Calculated properties

CoPdSi [P4/nmm]
functional: GGA-PBEsol
computed Eg: 0.00 eV

Ca2AlF8 [C2/m]
functional: GGA-PBEsol
computed Eg: 0.00 eV

AuSnSbTe3 [P21/m], (010) surface, 8.6 Å film
functional: WC
computed Eg: 0.55 eV

BaAgBiSe3 (010) [P21/m], film 4.3 angstroms in thickness
functional: HISS
computed Eg: 2.59 eV